Computed values

Compound & Space group & Case & Theory & Remark & Maximum zone-center phonon frequency (no LO-TO splitting) [1/cm] \\
\hline
Pb4SnSe2Te3 & R3m & -4.5% biaxial strain in the (0001) plane, other dimensions held & r2SCAN meta-GGA & without LO-TO splitting & 158 \\
MgTlBi & F-43m & - & DFT-LDA & without LO-TO splitting & 192 \\
blue gold (AuIn$_2$) & - & uniaxial [111] strain of +0.8% & HISS & without LO-TO splitting & 122 \\
YScCS & R3m, No. 160 & - & PET-OMat-S (machine-learned potential) & without LO-TO splitting & 489 \\
Bi$_2$S$_2$Te & C2/m, No. 12 & under uniaxial strain of +1.5% in the [100] direction, other dimensions fixed & rev-vdW-DF2 & without LO-TO splitting & 227 \\
Sb4BNAs4 & I-4 & - & r2SCAN meta-GGA & without LO-TO splitting & 609 \\
sinoite (disilicon dinitride oxide) & - & ε$_{biax}$ = -1.6% in the (100) plane & DFT (PBEsol) & without LO-TO splitting & 1047 \\
AgZn2GaO4 & I-42m & - & DFT (PBEsol) & without LO-TO splitting & 627 \\
Pb$_2$Ge$_3$ & R$\bar{3}$m, No. 166 & - & DFT (PBEsol) & without LO-TO splitting & 283 \\
K$_6$S$_2$Se & I4/mmm, No. 139 & - & r2SCAN meta-GGA & without LO-TO splitting & 208 \\
ordered Sr$_{0.8}$Ba$_{0.2}$S & I4/mmm, No. 139 & - & r2SCAN meta-GGA & without LO-TO splitting & 267 \\
CV$_2$ & P$\bar{3}$m1, No. 164 & uniaxial [0001] strain of +2% & r2SCAN meta-GGA & without LO-TO splitting & 679 \\
CaCoMnGe2 & I-4m2 & +1% biaxial strain in the (001) plane & PET-OMat-S (machine-learned potential) & without LO-TO splitting & 276 \\
WMoRhAg & Pmmm, No. 47 & - & MACE-MPA-0 (machine-learned potential) & without LO-TO splitting & 209 \\
Ga$_5$AlSb$_6$ & C222, No. 21 & - & DFT (PBEsol) & without LO-TO splitting & 312 \\
Sr2IrRuFe2Sn4 & C222 & on the lattice of Sr2IrRuFe2Ge4 & PET-OMat-S (machine-learned potential) & without LO-TO splitting & 309 \\